First-principles data

r2SCAN+rVV10 predicts that Cs₂(OH)₂·H₂O (space group Pmm2) has a net spin moment of 0.00 μ_B/atom.
rev-vdW-DF2 predicts that Sc₃SbI₆ (space group P-6) has a net spin moment of 0.00 μ_B/atom.
HSE06 predicts that CsTl4F5 (space group R-3m) has a net spin moment of 0.00 μ_B/atom.
r²SCAN gives K₂OsSbO₆ (space group Imma) a net spin moment of 0.00 μ_B/atom.
r²SCAN predicts that TiGa₂ (space group Cmcm) has a net spin moment of 0.00 μ_B/atom.
vdW-DF-cx predicts that BN (space group Fmm2) has a net spin moment of 0.00 μ_B/atom.
r²SCAN predicts that V₂OsN (space group P6₃/mmc) has a net spin moment of 0.00 μ_B/atom.
r²SCAN predicts that K₂ZnO₂ (space group Ibam) has a net spin moment of 0.00 μ_B/atom.
r2SCAN+U predicts that FeScSi₂O₇ (space group C2) has a net spin moment of 0.00 μ_B/atom.
r2SCAN+U predicts that KLiMn₂Si₄O₁₂ (space group C2) (remark: the magnetic order is undecided) has a net spin moment of 0.40 μ_B/atom.
HSE06+D3 predicts that AlOCl (space group Pmmn) has a net spin moment of 0.00 μ_B/atom.
r²SCAN predicts that NaTlCl₂ (space group R-3m) has a net spin moment of 0.00 μ_B/atom.
r²SCAN predicts that CaMn₂N₂ (space group P4₂/nmc) has a net spin moment of 0.00 μ_B/atom.
PBE predicts that VSe₂ (space group P-3m1) has a net spin moment of 0.00 μ_B/atom.
r2SCAN+rVV10 predicts that Ba₆PbGe₂ (space group P-62m) has a net spin moment of 0.00 μ_B/atom.
r²SCAN predicts that zeta-phase Ta₄C₃ has a net spin moment of 0.00 μ_B/atom.